Calculated properties

We ran optB88-vdW//rev-vdW-DF2 on the reaction HCl* → Cl* + H* on Al/Rh-terminated RhAl(110) precovered with 6.9 Cl per nm² (1.01 nm² cell) (remark: the same calculation in rev-vdW-DF2 missed its lab check on clean surfaces' barriers; the clean surface's value is doubtful) and found that its difference in gas-referenced transition-state energy between the covered and clean surfaces (covered − clean) is 0.09 eV.
When La on Hf's site next to W on Hf's site in monoclinic HfO2 (P21/c) (charge -2, spin 3/2, about C1 symmetry, nucleus: W with 6 O at 2.03 to 2.20 Å, part of the defect and with the most spin) is calculated with hybrid DFT (HSE06), the Voronoi spin population of the atom is 2.239 electrons, the spin-up minus spin-down s occupation in the atom's PAW sphere is 0.105 electrons, the p-orbital spin population in the atom's PAW sphere is 0.005 electrons, the Nd↑ − Nd↓ in the atom's PAW sphere is 2.097 electrons and the f component of the site's PAW-sphere spin magnetisation is 0.002 electrons.
When interstitial Mo in GaAl3P4 (P-43m) (an ordered alloy) is calculated with r2SCAN with HSE06 band edges (remark: a lower state may be missing), the ZPL for capture of a valence-band hole (initial charge state 0) is 1.15 eV, the relaxation energy for hole capture in charge state 0 is 0.18 eV, the mean energy of the phonons coupled to hole capture by a centre of charge 0 is 41 meV, the Huang–Rhys factor S (lower bound, hole capture, q = 0) is 4.3, the classical activation energy for non-radiative capture of a hole by the defect with charge 0 is 1.35 eV and the full width at half maximum of the emission band at room temperature for hole capture at charge 0 is 0.25 eV.
We ran DFT (r2SCAN) on Re substituted at the Ti position in non-crystalline Ti42Si8N50 (average over sites) (remark: not checked against measurements; a learned potential made the glass; the electronic state varies in some hops; other atoms move most in some hops; sites were chosen for an easy hop of the host's atom) and found that its vacancy-mechanism activation energy referenced to Ti self-diffusion, ΔEm − Eb with Eb positive for attraction is 0.41 eV.
We ran LAK with a full core hole on r2SCAN geometries on an O atom (neighbours Ga at 1.88 Å (which has 4 O), Zn at 2.06 Å (4 O), Zn at 2.12 Å (5 O), In at 2.25 Å (6 O)) in amorphous 5:1:3 indium-gallium-zinc oxide (quenched sample no. 6, free of defects, convolved with a 1 eV broadening function, energies calibrated on the observed peak of ZnO) (remark: not checked against measurements; a learned potential made the glass) and found that its O K-edge absorption cross section at the 1st of 2 peaks is 1.16 Mb and its oxygen K-edge photoabsorption cross section at peak 2 of 2 is 0.83 Mb.
We ran DFT (r2SCAN) on an In atom (bonded to 6 O; 3.26 Å from the defect) at an O vacancy holding one H (charge -1; as H on metal; the missing O was bonded to 1 In, 1 Ga and 2 Zn; nearest metals Ga at 2.0 Å, Zn at 2.1 Å, Zn at 2.1 Å, In at 2.5 Å and Ga at 3.3 Å) in amorphous In-Ga-Zn oxide (In:Ga:Zn = 3:1:2) (remark: not checked against measurements; a learned potential made the glass; it may ionize in a larger cell; metals trap two of the electrons, and in HSE06 such forms are almost never as stable as charge +1; without the cell's charged background, about 0.2 eV higher per unit of positive charge; with the core hole its sign may differ) and found that its initial-state chemical shift of the In 1s binding energy from its mean in the defect-free film is -0.38 eV and its ΔEB(In 1s, initial state) with respect to the same site in the defect-free cell is -0.24 eV.
When the Si vacancy (V_Si) near the Al2O3/4H-SiC(0001) interface (0.8 Å into 4H-SiC from interface 1, the Si face (0001) against Al2O3, site bonded to 3 C + 1 O) is calculated with HISS (remark: one site in one model; the defect moves or rebonds away from this site; not converged with the cell's size; the same calculation in HSE06 missed its lab check), the ε(+2/-4) − E_VBM, 4H-SiC is 1.90 eV.
When a C atom (in CF2; bonded to 2 F, and to 2 Ta of the surface) of reacted CF3 (split into CF2 (on Ta) and F (on Ta)) on bare, distorted (100) surface of cubic TaN (adsorbed at an areal density of 0.65/nm²) is calculated with r2SCAN ΔSCF on r2SCAN+rVV10 geometries (remark: its lab check passed, but had no case like this; the thin slab distorts; the surface is metastable, as it has a lower form; the slab is probably too thin, so it may be 0.4 eV off; other products may be lower), the BE(C 1s) relative to the Fermi edge with single-line experimental calibration is 285.94 eV.
We ran r2SCAN on r2SCAN+rVV10 geometries on a surface Co atom (bonded to H and 9 Co, and to B of the adsorbate; 0.1 Å above the adsorbate-free surface's top heavy atom; one of 2 alike) beside the adsorbed product of the step BH3 → BH2* + H* on clean Co(0001) surface (adsorbed at an areal density of 1.19/nm²) (remark: the product may have lower forms) and found that its initial-state Bader charge of Co (no core hole) is 0.07 e, its net Bader charge of the core-ionized cobalt atom, core-hole charge included is -0.04 e, its local spin moment ms(Co) in the ground state is 1.63 μ_B, its μ_spin(Co) with the core hole is 0.32 μ_B and its CLS_max − CLS_min for Co 2p3/2 over like atoms (initial state) is 0.13 eV.
We ran DFT (r2SCAN) on a Ga atom (bonded to 4 O; 2.49 Å from the defect) at interstitial H (charge -1; as a hydroxyl; nearest metals Ga at 2.4 Å, Ga at 2.5 Å, In at 2.6 Å, Ga at 2.8 Å and In at 3.2 Å) in amorphous 2:3:1 indium-gallium-zinc oxide (remark: not checked against measurements; a learned potential made the glass; the structure isn't a minimum in HSE06; metals trap two of the electrons, and in HSE06 such forms are almost never as stable as charge +1; without the cell's charged background, about 0.2 eV higher per unit of positive charge; with the core hole its sign may differ) and found that its initial-state chemical shift of the Ga 1s binding energy from its mean in the defect-free film is -0.36 eV and its ΔEB(Ga 1s, initial state) with respect to the same site in the defect-free cell is -0.21 eV.
We ran DFT (r2SCAN) on zinc interstitial near the heterointerface of an amorphous Al2O3 film on amorphous InGaZn4O7 (4.0 Å into the amorphous Al2O3 from interface 1, bonded to 5 O at charge +2, Fermi level at the VBM of amorphous InGaZn4O7, against hcp Zn) (remark: one site in one model; not converged with the cell's size; not checked against measurements) and found that its formation energy (q = +2) is -3.21 eV.
When an O atom (bonded to 2 In and 2 Zn; 2.62 Å from the defect) at an O vacancy holding one H (charge -1; as H on metal; the missing O was bonded to 1 In, 2 Ga and 1 Zn; nearest metals Ga at 1.8 Å, In at 1.9 Å, Ga at 2.3 Å, Zn at 2.3 Å and Ga at 3.5 Å) in amorphous 3:2:1 indium-gallium-zinc oxide is calculated with LAK on r2SCAN geometries (remark: such values missed their lab check; a learned potential made the glass; metals trap two of the electrons, and in HSE06 such forms are almost never as stable as charge +1), the electric quadrupole coupling constant C_Q of the O-17 nucleus is 2.51 MHz.